Cd2Zn2S3Te [R3m], (11-20) surface, 4.0 Å film / WC / valence band maximum below the vacuum level: 5.95 eV